DFT (PBEsol) gives L21 MnFe2Si a DOS near EF (about ±0.4 eV) of 0.819 states/eV per atom, a spin polarization P close to the Fermi level of 84.17 % and a maximum site-projected spin moment of 2.427 μ_B.
OFR2 predicts that Zr2C (dizirconium carbide) [P-3m1, #164] (using the Ti2C cell parameters) has a DOS near EF (about ±0.2 eV) of 0.693 states/eV per atom and an average electron speed at the Fermi level of 3.812 10⁵ m/s.
DFT (r2SCAN) predicts that Ni3 Ti5 [P4/mmm, #123] (-1.2% (001) biaxial strain) has an ε⊥ (normal to the (001) plane) of 1.745 %.
PET-OMAD-S (machine-learned potential) predicts that ordered InAs0.5P0.5 [Imma, #74] has a ΔHf of -0.03 eV atom⁻¹.
rev-vdW-DF2 gives Br6 Cu1 Ir1 [C2/m, #12] a theoretical density of 5.871 g/cm3, an average nearest-neighbor distance of 2.446 Å, a unit-cell edge length a of 6.612 Å, a cell parameter along the b axis of 10.46 Å, a lattice parameter c of 6.585 Å and an interaxial angle β in the conventional cell of 114.1 °.
PET-MAD-S 1.6 (machine-learned potential) predicts that Cs2 F6 La1 Rb1 [Fm-3m, #225] has a softest optical mode frequency at q = 0 (negative if unstable) of -88.65 cm⁻¹.
DFT (PBEsol) gives Cu1 F6 Sn1 [P-31c, #163] (remark: doubtful: the average over energy may be far from the value at the Fermi level itself, and can even change the other way) a DOS near EF (about ±0.4 eV) of 0.325 states/eV per atom.
SevenNet-l3i5 (machine-learned potential) gives Mg2 O5 Sc2 [P63/mmc, #194] (uniaxial [1-100] strain of -1.5%) a strain-induced change in total energy of 1.226 meV atom⁻¹ and a uniaxial stress (tension positive) of -2.053 GPa.
DFT (r2SCAN) gives ordered Si0.5Sn0.5 [I-4, #82] (-0.8% (001) biaxial strain) an effective mass of electrons of 0.26 mₑ.
DFT (PBEsol) predicts that C2 Ga1 Ge1 V4 [P-6m2, #187] has a DOS near EF (about ±0.2 eV) of 0.542 states/eV per atom.
DFT (PBEsol) predicts that Hf2 N3 Zr2 [R3m, #160] (uniaxial [0001] strain of -1.6%) has a calculated Eg of 0.00 eV.
hybrid DFT (HSE06) predicts that Co1 Ni9 Pt2 [P-3m1, #164] (under biaxial strain of +1% in the (0001) plane, other dimensions fixed) has a net spin moment of 0.92 μB per atom.
PBEsol+DMFT predicts that Mo2N [I41/amd] (+2.4% uniaxial strain along [110]) has a calculated Eg of 0.00 eV. Measurements on unstrained Mo2N (phase not stated) find a band gap of 0 eV (a metal, no gap).
WC gives Cu3 Sb1 Te4 [P-43m, #215] a DOS near EF (about ±0.2 eV) of 0.426 states/eV per atom.
r2SCAN+rVV10 predicts that Pt1 S6 Zr2 [P-3m1, #164] has an effective mass of electrons of 0.63 mₑ.
DFT (r2SCAN) predicts that As1 Te1 [Fm-3m, #225] (under +1.2% shear between [001] and [110]) has a DOS near EF (about ±0.2 eV) of 0.480 states/eV per atom and an average electron speed at the Fermi level of 15.93 10⁵ m/s.